Computed values

Crystal & Space group & Method & Remark & Energy of mixing from PbSnSSe and PbSnSTe in the R-3m structure [meV/atom] \\
\hline
Pb2Sn2S2TeSe & C2/m & r2SCAN+rVV10 & doubtful: it includes the strain energy of another functional's geometry & 12.81 \\